Calculated properties

## Rb2TcCl4F2 (C2/m)
r2SCAN+rVV10 results
rubidium electric field gradient (Vzz): -2.63 ×10²¹ V/m²
Rb-site field-gradient asymmetry parameter: 0.96
Rb quadrupolar coupling magnitude: 8.49 MHz
highest pure quadrupole resonance frequency of rubidium: 4.86 MHz
technetium electric field gradient (Vzz): -8.14 ×10²¹ V/m²
Tc-site field-gradient asymmetry parameter: 0.02

## Sr2(AsO4)Br (Pbcm)
r2SCAN meta-GGA results
arsenic electric field gradient (Vzz): 3.74 ×10²¹ V/m²
As-site field-gradient asymmetry parameter: 0.18
As quadrupolar coupling magnitude: 28.1 MHz
highest pure quadrupole resonance frequency of arsenic: 14.1 MHz
bromine electric field gradient (Vzz): 4.50 ×10²¹ V/m²
Br-site field-gradient asymmetry parameter: 0.63

## CaMg2Pd (Cmcm)
r2SCAN meta-GGA results
calcium electric field gradient (Vzz): 2.43 ×10²¹ V/m²
Ca-site field-gradient asymmetry parameter: 0.68
Ca quadrupolar coupling magnitude: 2.40 MHz
highest pure quadrupole resonance frequency of calcium: 0.489 MHz
magnesium electric field gradient (Vzz): 0.85 ×10²¹ V/m²
Mg-site field-gradient asymmetry parameter: 0.97

## Ni2GeSi (P2_1/m)
r2SCAN meta-GGA results
germanium electric field gradient (Vzz): 6.13 ×10²¹ V/m²
Ge-site field-gradient asymmetry parameter: 0.94
Ge quadrupolar coupling magnitude: 29.1 MHz
highest pure quadrupole resonance frequency of germanium: 4.48 MHz
silicon electric field gradient (Vzz): -2.12 ×10²¹ V/m²
Si-site field-gradient asymmetry parameter: 0.82

## Ba6Bi3P (P2_1/c)
r2SCAN+rVV10 results
phosphorus electric field gradient (Vzz): 1.60 ×10²¹ V/m²
P-site field-gradient asymmetry parameter: 0.48

## MgNi3C (Pm-3m)
r2SCAN meta-GGA results
magnesium electric field gradient (Vzz): 0.00 ×10²¹ V/m²
nickel electric field gradient (Vzz): 1.86 ×10²¹ V/m²
Ni-site field-gradient asymmetry parameter: 0.00
Ni quadrupolar coupling magnitude: 7.28 MHz
highest pure quadrupole resonance frequency of nickel: 3.64 MHz
carbon electric field gradient (Vzz): 0.00 ×10²¹ V/m²

## C20H13Br2P (P-1)
r2SCAN+rVV10 results
phosphorus electric field gradient (Vzz): -12.0 ×10²¹ V/m²
P-site field-gradient asymmetry parameter: 0.22

## Nb2Pt9Cu (P4/mmm)
r2SCAN meta-GGA results
niobium electric field gradient (Vzz): 0.23 ×10²¹ V/m²
Nb-site field-gradient asymmetry parameter: 0.00
Nb quadrupolar coupling magnitude: 1.76 MHz
highest pure quadrupole resonance frequency of niobium: 0.294 MHz
copper electric field gradient (Vzz): 2.42 ×10²¹ V/m²
Cu-site field-gradient asymmetry parameter: 0.00

## Pd4Pt5Ge4 (I4/m)
r2SCAN meta-GGA results
palladium electric field gradient (Vzz): -5.11 ×10²¹ V/m²
Pd-site field-gradient asymmetry parameter: 0.63
Pd quadrupolar coupling magnitude: 81.5 MHz
highest pure quadrupole resonance frequency of palladium: 22.9 MHz
germanium electric field gradient (Vzz): 4.19 ×10²¹ V/m²
Ge-site field-gradient asymmetry parameter: 0.55

## Sr2AuP (P2_1/m)
r2SCAN+rVV10 results
phosphorus electric field gradient (Vzz): -1.42 ×10²¹ V/m²
P-site field-gradient asymmetry parameter: 0.14

## K2AgCl4 (P4/mmm)
r2SCAN+rVV10 results
potassium electric field gradient (Vzz): -0.077 ×10²¹ V/m²
K-site field-gradient asymmetry parameter: 0.87
K quadrupolar coupling magnitude: 0.112 MHz
highest pure quadrupole resonance frequency of potassium: 0.063 MHz
silver electric field gradient (Vzz): 6.81 ×10²¹ V/m²
Ag-site field-gradient asymmetry parameter: 0.00

## VFe6Ge (P4/mmm)
r2SCAN meta-GGA results
vanadium electric field gradient (Vzz): 0.07 ×10²¹ V/m²
V-site field-gradient asymmetry parameter: 0.00
V quadrupolar coupling magnitude: 0.091 MHz
highest pure quadrupole resonance frequency of vanadium: 0.020 MHz
germanium electric field gradient (Vzz): 0.71 ×10²¹ V/m²
Ge-site field-gradient asymmetry parameter: 0.00